First-principles data

- LiMn2I6 (#12): r2SCAN+rVV10 largest local moment 4.30 Bohr magnetons, magnetization 0.36 T, magnitude of the spin polarisation of the Fermi-level density of states 100 %, energy by which FM order is favored over the best competing order 4 meV per magnetic atom
- TiVO3 (#148): DFT (r2SCAN) largest local moment 1.86 Bohr magnetons, magnetization 0.00 T, energy by which FM order is favored over the best competing order -286 meV per magnetic atom
- Y6Bi17PdO36 (P1): DFT (r2SCAN) (remark: the magnetic order is undecided) largest local moment 0.48 Bohr magnetons, magnetization 0.01 T, energy by which FM order is favored over the best competing order 0.0 meV per magnetic atom
- Co4Ni3 (#176): DFT-PBEsol largest local moment 1.68 Bohr magnetons, magnetization 1.36 T, magnitude of the spin polarisation of the Fermi-level density of states 72 %, energy by which FM order is favored over the best competing order 59 meV per magnetic atom
- WFe2B4 (#71): DFT (r2SCAN) largest local moment 1.84 Bohr magnetons, magnetization 0.00 T, magnitude of the spin polarisation of the Fermi-level density of states 0.00 %, energy by which FM order is favored over the best competing order -89 meV per magnetic atom
- Cs2Mn3S4 (#72): r2SCAN+U largest local moment 4.30 Bohr magnetons, magnetization 0.00 T, energy by which FM order is favored over the best competing order -164 meV per magnetic atom
- Gd3InO (#221): DFT (r2SCAN) largest local moment 7.04 Bohr magnetons, magnetization 0.00 T, magnitude of the spin polarisation of the Fermi-level density of states 0.00 %, energy by which FM order is favored over the best competing order -17 meV per magnetic atom
- Zr2Co2Al (Immm): DFT (r2SCAN) largest local moment 0.47 Bohr magnetons, magnetization 0.00 T, magnitude of the spin polarisation of the Fermi-level density of states 0.00 %, energy by which FM order is favored over the best competing order -5 meV per magnetic atom
- Zr2Fe3Ir (P63/mmc): DFT (r2SCAN) largest local moment 2.54 Bohr magnetons, magnetization 0.00 T, magnitude of the spin polarisation of the Fermi-level density of states 0.00 %, energy by which FM order is favored over the best competing order -13 meV per magnetic atom
- Sr2LaPt (Pnma): DFT (r2SCAN) largest local moment 0.03 Bohr magnetons, magnetization 0.02 T, magnitude of the spin polarisation of the Fermi-level density of states 12 %
- Y16VMo15O48 (#2): r2SCAN+U largest local moment 1.67 Bohr magnetons, magnetization 0.01 T, energy by which FM order is favored over the best competing order -54 meV per magnetic atom
- Heusler Co2NbGa: r2SCAN+rVV10 largest local moment 1.17 Bohr magnetons, magnetization 0.45 T, magnitude of the spin polarisation of the Fermi-level density of states 100 %, energy by which FM order is favored over the best competing order 125 meV per magnetic atom; vs lab value: saturation moment per atom 0.347 μB (at 4.2 or 5 K)
- Y6Co2Hg (Immm): DFT (r2SCAN) largest local moment 1.13 Bohr magnetons, magnetization 0.00 T, magnitude of the spin polarisation of the Fermi-level density of states 0.00 %, energy by which FM order is favored over the best competing order -21 meV per magnetic atom
- BaAg7Cl12 (#204): r2SCAN+rVV10 (remark: the magnetic order is undecided) largest local moment 0.05 Bohr magnetons, magnetization 0.02 T, magnitude of the spin polarisation of the Fermi-level density of states 11 %, energy by which FM order is favored over the best competing order 0.0 meV per magnetic atom
- Mn2ZnN (#11): DFT (r2SCAN) largest local moment 3.18 Bohr magnetons, magnetization 0.00 T, magnitude of the spin polarisation of the Fermi-level density of states 0.00 %, energy by which FM order is favored over the best competing order -220 meV per magnetic atom
- Re2Fe7 (#164): DFT (r2SCAN) largest local moment 2.77 Bohr magnetons, magnetization 1.74 T, magnitude of the spin polarisation of the Fermi-level density of states 27 %, energy by which FM order is favored over the best competing order 25 meV per magnetic atom
- Ca7GaMo8O32 (P1): r2SCANh (remark: the magnetic order is undecided) largest local moment 0.17 Bohr magnetons, magnetization 0.02 T
- Sr15Ge16IrO48 (#121): DFT (r2SCAN) (remark: the magnetic order is undecided) largest local moment 2.05 Bohr magnetons, magnetization 0.04 T, energy by which FM order is favored over the best competing order 0.0 meV per magnetic atom
- barite-type BaMnO4: r2SCANh (remark: the magnetic order is undecided) largest local moment 0.78 Bohr magnetons, magnetization 0.13 T, energy by which FM order is favored over the best competing order 1 meV per magnetic atom
- Hf7MoO16 (#1): r2SCAN0 (remark: the magnetic order is undecided) largest local moment 1.12 Bohr magnetons, magnetization 0.09 T, energy by which FM order is favored over the best competing order 0.0 meV per magnetic atom
- SrLaMnNbO6 (#7): hybrid DFT (HSE06) largest local moment 4.22 Bohr magnetons, magnetization 0.00 T, energy by which FM order is favored over the best competing order -6 meV per magnetic atom
- Ba2Ni3N2 (#41): DFT (r2SCAN) (remark: the magnetic order is undecided) largest local moment 0.38 Bohr magnetons, magnetization 0.10 T, magnitude of the spin polarisation of the Fermi-level density of states 5 %, energy by which FM order is favored over the best competing order 0.0 meV per magnetic atom
- Ba4Ir3O10 (#14): DFT (r2SCAN) (remark: the magnetic order is undecided) largest local moment 0.20 Bohr magnetons, magnetization 0.05 T, magnitude of the spin polarisation of the Fermi-level density of states 94 %, energy by which FM order is favored over the best competing order -1 meV per magnetic atom
- NbFeAl (#63): BEEF-vdW largest local moment 1.84 Bohr magnetons, magnetization 0.00 T, magnitude of the spin polarisation of the Fermi-level density of states 0.00 %, energy by which FM order is favored over the best competing order -10 meV per magnetic atom